vitreous Zr2Al2O7, one H2 molecule, at one cell's bottleneck, in a ring of 3 Al, 2 Zr and 5 O atoms, centred 1.17 Å from the nearest atom of the undisturbed glass, closest contact H to O 1.74 Å; r2SCAN+rVV10 (remark: a learned potential made the glass; bonds of the glass change; for the intact gas, which may also react with the glass; a lower path may be missing); jump distance: 4.6 Å; maximum net host-atom displacement Δr_max for the jump: 0.2 Å; single-jump Ea from the less stable side (coarser settings): 1.58 eV; ΔE‡ for that one hop from the deeper to the shallower site (coarser settings): 1.91 eV